Formula	Space group	Case	Method	Result
(110) ZrIrPdAl surface	No. 216	4.5 Å film	r²SCAN	E_surf 1.6 J/m²
(100) Y3GeTe2 surface	No. 71	4.2 Å film	r²SCAN	mean nearest-neighbor separation 2.854 angstrom; distance between the top and bottom atomic planes of the slab 2.908 angstrom; separation of the closest pair of atoms 2.707 angstrom